First-principles data

- rhombohedral Y₄Zn₃Ga [R3̄m]: PBEsol+SOC density of states within about 0.4 eV of the Fermi energy 0.821 states/eV per atom
- orthorhombic NiBi₂O₆ [Pnnm]: hybrid DFT (HSE06) density of states within about 0.4 eV of the Fermi energy 0.189 states/eV per atom
- cubic Ti₄Co₇Ge₆ [Im3̄m], point defect Ni_Ti, 12.5% Ni doping: optB88-vdW density of states within about 0.4 eV of the Fermi energy 0.700 states/eV per atom
- tetragonal RhCu₃ [I4/mmm]: r2SCAN+rVV10 density of states within about 0.4 eV of the Fermi energy 0.789 states/eV per atom
- triclinic TaW₃S₃Se₅ [P1], substitutional vanadium impurity at the W site (next to 1 S and 5 Se), sublattice concentration 1/6: MS-B86bl density of states within about 0.4 eV of the Fermi energy 0.416 states/eV per atom
- monoclinic Ca₃Mg₂Al [P2/m], point defect Mg_Al[0], periodic cell with 48 atoms: hybrid DFT (HSE06) density of states within about 0.4 eV of the Fermi energy 0.574 states/eV per atom
- tetragonal Hf₅Si₄ [P4₁2₁2], point defect Zr_Hf (6-fold site), sublattice concentration 1/20: DFT (r2SCAN) density of states within about 0.4 eV of the Fermi energy 0.478 states/eV per atom
- hexagonal YPd₆Ga₄ [P6̄m2], point defect V_Ga[0] (9-fold site), periodic cell with 33 atoms: r2SCAN+SOC density of states within about 0.4 eV of the Fermi energy 0.382 states/eV per atom
- phi-Mn₃Al₁₀, point defect Co_Mn, sublattice concentration 1/6: hybrid DFT (HSE06) density of states within about 0.4 eV of the Fermi energy 0.285 states/eV per atom, spin polarization near E_F -9.16 %, net spin magnetization integrated over the cell 11.14 μB, largest on-site spin moment 2.744 μB
- rhombohedral Y₅N [R3̄m], point defect C_N, sublattice concentration 1/4: HSE03 density of states within about 0.4 eV of the Fermi energy 0.997 states/eV per atom
- Y2Ru3CoSi4 [P-4m2], neutral Ru vacancy (site 2 of 3), 30-atom cell: DFT (r2SCAN) density of states within about 0.4 eV of the Fermi energy 0.451 states/eV per atom
- hexagonal Ta₃V₃SiGe₂ [P6̄2m]: hybrid DFT (HSE06) density of states within about 0.4 eV of the Fermi energy 0.170 states/eV per atom, spin polarization near E_F -14.41 %, largest on-site spin moment 1.607 μB, mixing energy relative to TaVGe and TaVSi in the P6̄2m structure -13.27 meV per atom